Calculated properties

r²SCAN with semicore states run on amorphous In-Zn oxide (In:Zn = 1:1), O atom (bonded to 4 In at 2.15 to 2.27 Å), defect-free, quenched sample 2 (remark: such values missed their lab check; a learned potential made the glass) finished: quadrupole coupling C_Q of ¹⁷O = 2.95 MHz
HSE06 on r²SCAN geometries run on amorphous InGaZnO4, O atom (bonded to 1 In, 2 Ga and 1 Zn; 3.28 Å from the defect) at an O vacancy (charge 0; the missing O was bonded to 1 In, 1 Ga and 1 Zn; nearest metals Ga at 1.8 Å, In at 2.1 Å, Zn at 2.4 Å, Ga at 2.8 Å and Ga at 3.2 Å) (remark: such values missed their lab check; a learned potential made the glass; it may ionize in a larger cell; the sign means little, as η is near 1) finished: quadrupole coupling C_Q of ¹⁷O = 1.55 MHz
LAK on r²SCAN geometries run on In-Ga-Zn oxide (amorphous, 4:2:3 metal atomic ratio), O atom (bonded to 1 In, 1 Ga and 1 Zn at 1.95 to 2.11 Å), defect-free, melt-quenched sample 1 (remark: such values missed their lab check; a learned potential made the glass) finished: quadrupole coupling C_Q of ¹⁷O = 4.03 MHz
HSE06 on r²SCAN geometries run on In-Ga-Zn oxide (amorphous, 2:2:1 metal atomic ratio), O atom (bonded to 2 Ga and 2 Zn; to 2 Ga and 1 Zn without the defect; 3.54 Å from the defect) at interstitial H (charge -1; as a hydroxyl; nearest metals In at 2.5 Å, Zn at 2.5 Å, In at 2.9 Å, Zn at 3.0 Å and In at 3.2 Å) (remark: such values missed their lab check; a learned potential made the glass; metals trap two of the electrons, and in HSE06 such forms are almost never as stable as charge +1; includes a lasting rearrangement of the glass; the sign means little, as η is near 1) finished: quadrupole coupling C_Q of ¹⁷O = 1.85 MHz
HSE06 on r²SCAN geometries run on In-Ga-Zn oxide (amorphous, 3:1:1 metal atomic ratio), O atom (bonded to 4 In; 2.72 Å from the defect) at an O vacancy holding one H (charge +1; as H on metal; the missing O was bonded to 2 In, 1 Ga and 1 Zn; nearest metals Ga at 1.9 Å, In at 2.4 Å, In at 2.5 Å, Zn at 2.6 Å and In at 3.4 Å) (remark: such values missed their lab check; a learned potential made the glass) finished: quadrupole coupling C_Q of ¹⁷O = 6.14 MHz
DFT (r2SCAN) run on In-Ga-Zn oxide (amorphous, 2:1:1 metal atomic ratio), O atom (bonded to 3 In and 1 Ga at 1.83 to 2.58 Å), defect-free, melt-quenched sample 5 (remark: such values missed their lab check; a learned potential made the glass) finished: quadrupole coupling C_Q of ¹⁷O = 3.71 MHz, field-gradient asymmetry η = 0.89
DFT (r2SCAN) run on In-Ga-Zn oxide (amorphous, 1:1:4 metal atomic ratio), O atom (bonded to 1 In and 3 Zn; 3.44 Å from the defect) at interstitial H (charge +1; as a hydroxyl; nearest metals Zn at 2.4 Å, Ga at 2.5 Å, Zn at 2.7 Å, Zn at 2.7 Å and Zn at 2.7 Å) (remark: such values missed their lab check; a learned potential made the glass; includes a lasting rearrangement of the glass) finished: quadrupole coupling C_Q of ¹⁷O = 2.10 MHz, field-gradient asymmetry η = 0.12
DFT (r2SCAN) run on In-Ga-Zn oxide (amorphous, 1:3:6 metal atomic ratio), O atom (bonded to 1 Ga and 3 Zn; 3.54 Å from the defect) at an O vacancy holding one H (charge -1; as H on metal; the missing O was bonded to 1 In and 2 Zn; nearest metals Zn at 1.8 Å, In at 2.1 Å, Zn at 2.8 Å, Zn at 2.8 Å and Zn at 3.0 Å) (remark: such values missed their lab check; a learned potential made the glass; it may ionize in a larger cell; metals trap two of the electrons, and in HSE06 such forms are almost never as stable as charge +1) finished: quadrupole coupling C_Q of ¹⁷O = 2.47 MHz, field-gradient asymmetry η = 0.79